DFT results

[r²SCAN] Sn3Ir2Te3 [R-3]: formation energy = -0.4 eV per atom
[r2SCAN+rVV10] Fe3Rb2Te4 [Ibam, no. 72]: largest atomic moment = 3.28 μB, magnetisation = 0.00 T, lead of parallel spins over the best other order = -145 meV per magnetic atom